Simulation summary

Q: What does rVV10 give for triclinic C8H16N2O8S2 [No. 2] (pressurized to 2 GPa) (remark: without LO-TO splitting)?
A: The highest phonon wavenumber at q = 0 (without LO–TO splitting) is 3277 cm^-1.

Task: estimate the GFN1-xTB (tight binding) result for tetragonal Ir8Ni [No. 139] (remark: without LO-TO splitting).
Answer: highest phonon wavenumber at q = 0 (without LO–TO splitting) 156 cm^-1